Simulation summary

r2SCAN+rVV10 predicts that a (010)-oriented freestanding β-Ga2O3 (C2/m) film 10 cation layers thick (indexed on a 12.2 × 3.0 × 5.8 Å cell, with 10 H2O taken up on each face per 69 Å² cell) (remark: not checked against measurements; some molecules are loosely bound and turn easily; sensitive to the arrangement of H) has an absolute vacuum-level difference between the two surfaces of 0.00 eV.
PBE0-D3(BJ) predicts that gaseous Ir(Me-amd)(CO)2 (Me-amd: N,N'-dimethylacetamidinate) has a static dipole moment of 5.13 D, an orbital energy of the HOMO, ε_HOMO of -5.95 eV, a calculated ΔE_HOMO-LUMO of 4.58 eV, an E_ZPE of 392.1 kJ mol⁻¹ and a standard molar entropy at 298 K of 498 J/(mol K).
optB88-vdW//r2SCAN+rVV10 gives methoxo(methyl)bis(methylcyclopentadienyl)hafnium adsorbed on a full inhibitor layer of butylphosphonic acid (bound by BuPO3H2 + OH* → PC4H10O3* + H2O; 3.4 per nm²), less one molecule per cell, on amorphous SiO2 surface with an OH density of 4.1 nm⁻² (1.45 nm² cell) (remark: not checked against measurements; a better pose may have been missed; one patch of a glass that a learned potential made; the slab has a lower form) an energy of molecular adsorption, with negative values meaning bound of -1.28 eV.
r2SCAN meta-GGA gives an O atom (bonded to 1 In, 1 Ga and 1 Zn; to 2 In, 1 Ga and 1 Zn without the defect; 2.54 Å from the defect) at an O vacancy holding one H (charge -1; as H on metal; the missing O was bonded to 3 In and 1 Zn; nearest metals Zn at 1.6 Å, In at 2.0 Å, In at 2.3 Å, In at 2.5 Å and Ga at 3.6 Å) in amorphous-phase InGaZnO4 (remark: such values missed their lab check; a learned potential made the glass; metals trap two of the electrons, and in HSE06 such forms are almost never as stable as charge +1) a C_Q (e²qQ/h) of ¹⁷O of 4.65 MHz and an EFG asymmetry parameter η of 0.35.
r2SCAN meta-GGA predicts that V_O in ordered Hf0.5Zr0.5O2 (Pc, monoclinic) (on the O site with 2 Hf + 2 Zr neighbours at a mean 2.19 Å, net spin 1 μB at charge +1 and 0 μB at charge 0, in a metastable form at charge +1) (remark: the host also self-traps holes; such values missed their lab check) has an emission bandwidth at 0 K for hole capture by a center of charge 0 of 0.47 eV.
r2SCAN with semicore states predicts that an O atom (bonded to 3 In and 1 Zn at 2.05 to 2.17 Å) in amorphous oxide of In and Zn in the atomic ratio 1:1 (defect-free, quenched sample 3) (remark: such values missed their lab check; a learned potential made the glass) has a C_Q (e²qQ/h) of ¹⁷O of 2.46 MHz.
LAK on r2SCAN geometries gives a Ga atom (bonded to 4 O at 1.83 to 1.87 Å) in amorphous In-Ga-Zn-O (In:Ga:Zn = 1:1:4) (defect-free, quenched sample 3) (remark: such values missed their lab check; a learned potential made the glass) a gallium-71 quadrupolar coupling C_Q of -9.1 MHz.
rev-vdW-DF2 predicts that the decomposition step of surface-bound cyclic CH2CH2CH2CH2CH2 to cyclic CH2CH2CH2CH2CH plus adsorbed H on Ru(10-15) (remark: not checked against measurements) has a reaction energy for separately adsorbed reactants and products of -0.57 eV.
rev-vdW-DF2 predicts that an ordered monolayer of the phosphonic acid C4H11O3P (R-PO(OH)2 → RPO3* + H2, R = butyl) on bare W(110) (3.54 molecules per nm², 1 per cell) (remark: this kind of calculation missed its lab check; such changes were mostly too negative) has an overlayer-induced change in work function ΔW of -1.56 eV.
r2SCAN+rVV10 gives the band of the bend of OH bonded to Si (mixed with the motion of the slab's own bonds; 2 modes per cell) at the reacting site before the step O-H* + Hf(NEtMe)4 → O-Hf(NEtMe)3* + HNEtMe on Si(100)-(2×1), with one OH and one H on each dimer, and every OH on the same side of the row (1.2 nm² cell) an intensity-weighted average harmonic wavenumber of 900 cm^-1 and an ω_harm (D in place of H) of 660 cm^-1.
r2SCAN meta-GGA predicts that Pd diffusion along the Σ9 (221)[1-10] STGB in fcc Au (remark: this method missed its lab check) has a segregation energy relative to the most stable site in bulk Au (negative = favourable) of 0.04 eV.
RPBE//r2SCAN+rVV10 predicts that the reaction 1/2 O2(g) → O(surface) on Cu(110) surface carrying 8.4 adsorbed oxygen atoms per nm², with no termination before adsorption (0.72 nm² cell) (remark: r2SCAN+rVV10 missed its lab check; a rebuilt layer, which a real surface needn't reach) has an avg. reaction energy, zero to current coverage of -1.38 eV and an incremental reaction energy, averaged from 5.6 per nm² up to this coverage of -1.12 eV.
r2SCAN-D4//PBE0-D3(BJ) gives the gas-phase reaction [Ca(NEt2)2]2 → 2 Ca(NEt2)2 (remark: not checked against measurements) a 298 K dissociation enthalpy of 223.8 kJ mol⁻¹.
DD-PBE0 + transition-state theory with r2SCAN prefactors gives oxygen vacancy (V_O) in amorphous indium gallium zinc oxide with In:Ga:Zn = 3:1:2 (168-atom sample no. 1) (remark: a learned potential made the glass; not checked against measurements; corrected for the glass's own relaxation) an E_a from an Arrhenius fit of the defect diffusivity over 100–400 °C, charge state +2 of 1.34 eV and a log10 of the frequency factor D_0 for diffusion in cm²/s, charge +2, 100–400 °C of -1.2.
rev-vdW-DF2 gives the reaction CH3N(CH2)CH3* + O* → CH3N(CH2)CH2* + OH* on Mo(110) a TS C···H distance (bond cleavage) of 1.50 Å, a length of the forming H-O bond in the transition state of 1.20 Å, a magnitude of the imaginary vibrational wavenumber at the saddle point, slab kept rigid of 1222 cm^-1, a net Bader charge on the adsorbate in the activated complex of -1.49 e and a zero-point vibrational energy correction to the forward reaction barrier of -0.14 eV.
r2SCAN-D4//ωB97X-D3(BJ) gives the dipolar dissociation (DD) channel e⁻ + SiF2Br → F⁻ + [SiFBr]⁺ + e⁻ (gas phase) (remark: not checked against measurements) a thermochemical threshold at 0 K of 11.16 eV.
rev-vdW-DF2//r2SCAN+rVV10 predicts that the reaction SiH4(g) + Cl* → H* + SiH3Cl(g) (exchange with a surface group; the two bonds swap partners) at a surface Sn atom next to Ge on Cl-covered Ge(001)-2×1 (2.56 nm² cell) (remark: not checked against measurements) has a forward reaction barrier from the adsorbed state of 1.18 eV, an E_TS − E(separated reactants) of 1.03 eV, a barrier for the back reaction of the adsorbed products of 1.10 eV and an overall reaction barrier, maximum energy rise from any state to a subsequent state, including product desorption of 1.18 eV.
ωB97M-V//ωB97X-D3(BJ) gives e + La(SiH3)Cl2 → SiH3 + LaCl2+ + 2e (dissociative ionization, gas phase) (remark: not checked against measurements) a thermochemical threshold at 0 K of 8.31 eV.
B2GP-PLYP-D3(BJ)//ωB97X-D3(BJ) gives gaseous MoO2Cl2 (name: dichlorodioxomolybdenum) (remark: not checked against measurements; spin-contaminated) a vertical ionization energy of 12.54 eV.
LAK + Boltzmann transport with a constant mean free path predicts that Ag5 O6 Pb2 (P-31m, trigonal) (r2SCAN structure) (remark: not checked against measurements) has a three-axis average of the transverse orbital MR at a field-mean free path product of 100 T nm of 0.14 %, a three-axis average of the transverse orbital MR at a field-mean free path product of 1000 T nm of 10 %, a longitudinal orbital magnetoresistance Δρ/ρ at Bℓ = 100 T nm, averaged over three axes of 0.008 % and a longitudinal orbital magnetoresistance Δρ/ρ at Bℓ = 1000 T nm, averaged over three axes of 0.37 %.
DD-PBE0 on HSE06 geometries predicts that a vacancy of Sn in rutile SnO2 (P42/mnm) (charge -2, spin 1, about Ci symmetry, nucleus: Sn with 6 O at 2.06 to 2.08 Å, 3.57 Å from the atom with the most spin, mean of 2 alike) (remark: this charge is never the stable one; the isotropic part lacks core polarization) has a ¹¹⁹Sn isotropic hyperfine parameter of 11.7 MHz and an axial component b of the tin-119 hyperfine tensor (A∥ = A_iso + 2b) of -0.42 MHz.
r2SCAN+rVV10 gives a (111)-cut slab of r-phase (R3) HfO2 with 5 cationic layers and vacuum on both sides (indexed on a 5.1 × 5.1 × 5.1 Å cell, with 2 H2O taken up on each face per 44 Å² cell, faces named by its polarization as cut) (remark: not checked against measurements; the film left that phase as it relaxed, and what it became depends on the search; sensitive to the arrangement of H; the k-mesh can miss a band edge) an ionization energy I at the face with positive polarization charge of 6.80 eV, an ionization energy of the negative polar surface of 6.80 eV, a depth of the conduction band minimum below the vacuum level of the positive polar face of 1.77 eV, an electron affinity χ of the negatively poled surface of 1.77 eV and a calculated bandgap energy (counting any surface states) of 5.03 eV.
B2GP-PLYP-D3(BJ)//ωB97X-D3(BJ) predicts that F-atom loss on electron ionization of gaseous MoFCl (products: MoCl⁺ + F + 2 e⁻) (remark: not checked against measurements) has a thermochemical threshold at 0 K of 13.13 eV.
HSE06 hybrid DFT gives Mg_Ge in α-quartz GeO2 (P3121, trigonal) (remark: the host's gap may be too narrow) a (-1/+1) transition level above the valence band of 2.36 eV, a (-1/+1) transition level below the conduction band of 3.50 eV, a (-2/-1) double acceptor level above the valence band of 2.88 eV and a (-2/-1) double acceptor level below the conduction band of 2.98 eV.
r2SCAN-D4/SMD//B3LYP-D4 predicts that the aqueous cleavage of the Sb-O bond of Sb(OH)2-OSb(OH)2 (a cluster model of the native oxide of a III-V compound of Sb) by H3PO4 (3 further explicit waters, etchant at 1 mol/L, associative path) (remark: this method missed its lab check) has a reactant-complex free energy at 25 °C, referenced to the free reactants of -0.9 kJ mol⁻¹, a ΔG‡(TS1) vs. separated reactants (Sb–O formation + H transfer, 25 °C) of 9.9 kJ mol⁻¹, a ΔG(separated reactants → intermediate adduct) at 25 °C of -3.0 kJ mol⁻¹ and a ΔG of the product complex vs. separated reactants (25 °C) of 2.6 kJ mol⁻¹.
r2SCAN+rVV10 predicts that the reaction 1/2 H2(g) → H(surface) on Pt(111) surface carrying 7.5 adsorbed hydrogen atoms per nm², with no termination before adsorption (0.80 nm² cell) (remark: this method missed its lab check; r2SCAN+rVV10's magnetism here may be an artefact) has an avg. reaction energy, zero to current coverage of -0.54 eV and an incremental reaction energy, averaged from 5.0 per nm² up to this coverage of -0.50 eV.
DFT-LDA gives monoclinic HfO2 (P21/c) alloyed with Ti at 6.25% of the metal sites (clamped to the polar phase's (001) plane at -3% biaxial strain, in its own lowest orientation, one quasi-random Hf30Ti2O64 cell) (remark: not checked against measurements) a direction-averaged clamped-strain static permittivity of 17.4, a clamped out-of-plane static dielectric constant with the long axis normal to the film and the 2-fold axis in-plane of 14.7, a tr(ε_∞)/3 of 5.19, a minimum principal static dielectric constant (clamped, constant strain) of 14.4, a median principal value of the static relative permittivity tensor, constant strain of 18.3 and a greatest principal value of the static relative permittivity tensor at zero strain change of 19.5.
HSE06-D3(BJ)//r2SCAN+rVV10 gives the reaction N-H* + B2H6 → N-B2H5* + H2 on amorphous Si2N2O (1.7 NH2/nm², 3.4 OH/nm², 3.4 NH/nm²) (1.18 nm² cell) (remark: r2SCAN+rVV10 missed its lab check on barriers; a lower path may exist; its edge-sharing tetrahedra may be unusually reactive; one patch of a glass that a learned potential made; other bonds change too; the slab has a lower form) a transition-state energy relative to the adsorbed state of 1.40 eV, an energy of the transition state with respect to the separated reactants of 0.99 eV and a max ΔE‡ from a minimum on the path of 1.51 eV.
r2SCAN+rVV10 predicts that perovskite LaScO3 ((111) film at -2% biaxial strain, space group P21/c, pseudocubic axes a ≤ b ≤ c) (remark: this method missed its lab check; r2SCAN+rVV10 missed a lab check of how strain shifts anatase's soft mode) has an ω_soft (E ∥ a) of 152 cm^-1, a frequency of the b-polarised soft phonon of 173 cm^-1, a soft-mode frequency ω_s in the c direction of 173 cm^-1, a Δε_soft/ε_ion along a of 0.52, a soft-mode fraction of the ionic dielectric constant along b of 0.27 and a c-axis soft-mode contribution normalized to the c-axis ionic dielectric constant of 0.27.
r2SCAN+rVV10 gives t-Hf0.5Zr0.5O2:Sc (P42/nmc) with 12.5% Sc on the cation sublattice and 3.12% charge-compensating V_O on the O sublattice (clamped to the polar phase's (111) plane at -2% biaxial strain, in its own lowest orientation, one quasi-random Hf14Zr14Sc4O62 cell) (remark: not checked against measurements) a tr(ε_∞)/3 of 4.86.
optB88-vdW//rev-vdW-DF2 gives the reaction Mo((CH3)3CN)* → Mo* + (CH3)3CN* on Mo/Si-terminated tetragonal MoSi2(110) (remark: this method puts whole depositions too far uphill) a reaction energy for separately adsorbed reactants and products of -0.21 eV.
r2SCAN + a Boltzmann size-effect model predicts that Cu2 Li1 Si1 (Fm-3m, cubic) ((111) top surface, current along [10-1], single crystal with fully diffuse surfaces) (remark: not checked against measurements; its bulk resistivity comes from a calculation that missed its lab check) has an electrical resistivity at T = 295 K for a square cross-section interconnect line with 5 nm width of 24.6 uOhm cm, an electrical resistivity at T = 295 K for a square cross-section interconnect line with 10 nm width of 14.9 uOhm cm and an electrical resistivity at T = 295 K for a square cross-section interconnect line with 20 nm width of 9.98 uOhm cm.